Calculated properties

Compound; Space group; System; Theory; Remark; Result
OH-terminated m-HfO₂(001) (7.6 bridging OH nm⁻²); -; "O atom (in ClMoO2; bonded to Mo) of the adsorbed product of the step O-H* + MoO2Cl2 → O-MoO2Cl* + HCl, coverage = 0.95/nm2"; r2SCAN+rVV10; the product may have lower forms; "length of the O–Mo bond 1.69 Å; vertical position with respect to the top non-H surface atom prior to adsorption 2.4 Å"
ZrF₄ bulk phase; C2/c; etch reaction ZrF4(s) + 3 CH4(g) → ZrF(CH3)3(g) + 3 HF(g); r2SCAN+rVV10; -; overall reaction energy per atom removed 10.03 eV
gas-phase dissociative electron attachment e⁻ + SiMe2(OMe)2 → SiMe2(OMe) + OCH3⁻; -; -; r2SCAN-D4//ωB97X-D3(BJ); not checked against measurements; thermodynamic threshold energy at 0 K 3.46 eV
gas-phase dissociation CF2=C=CF2 → C3F3 + F; -; parent molecule: tetrafluoroallene; ωB97M-V//ωB97X-D3(BJ); not checked against measurements; bond cleavage energy at 0 K 5.14 eV
AlH₂(acac) adsorbed on the Al/Co-terminated (110) surface of CoAl; -; acac: acetylacetonate; rev-vdW-DF2; some starts fell apart, so it may be short-lived; "change in zero-point energy upon adsorption 0.01 eV; Bader net charge Q_ads 0.44 e; ΔΦ_ads at an area of 0.91 nm² per adsorbate -1.65 eV; upper end of the adsorbate's harmonic vibrational spectrum 3118 cm-1"
Si(100)-2×1 fully covered by H–Si–Si–OH dimers with the same orientation along the row; -; full inhibitor layer of aniline (bound by aniline → C6H6N* + H*, opening a bond of the surface), in-plane cell area 1.18 nm², areal density of 2.5 molecules/nm²; r2SCAN+rVV10; this layer may not form; "mean N–Si bond distance between adsorbate and surface 1.74 Å; Δμ per cell vs. the uninhibited surface (positive for positive end outward) 0.08 e Å"
Ru(0001), with a quarter layer of O in hcp hollows (2×2); -; aniline adsorbed, 1.01 nm² cell, gas at 10 Pa; transition-state theory on optB88-vdW//r2SCAN+rVV10; not checked against measurements; common logarithm of the fraction of sites occupied by the intact molecule at equilibrium at 250 °C, disregarding reactions 0.0
amorphous mixed oxide of indium, gallium and zinc in the atomic proportions 3:2:1; -; O atom (bonded to 3 In and 1 Ga at 1.85 to 2.25 Å), non-defective cell, melt-quench realization 1; LAK on r2SCAN geometries; "such values missed their lab check; a learned potential made the glass"; C_Q(¹⁷O) -2.56 MHz